Simulation summary

[r2SCAN] Sr2LaVO6 (Cmc21): magnetic moment per atom = 0.0 Bohr magnetons per atom
[HSE06] Na4Lu3ScO8 (No. 5): calculated smallest direct band-gap energy Eg,dir = 5.90 eV